compound; case; method; remark; apsis of the collision at 1 eV [Å]; apsis of the collision at 3 eV [Å]; apsis of the collision at 10 eV [Å]; apsis of the collision at 30 eV [Å]; apsis of the collision at 100 eV [Å]; apsis of the collision at 300 eV [Å]
an isolated pair of neutral Ge atoms; lowest electronic state found, head-on collision, by centre-of-mass energy; scalar-relativistic ωB97M-V; not checked against measurements; 1.758; 1.661; 1.479; 1.260; 1.006; 0.799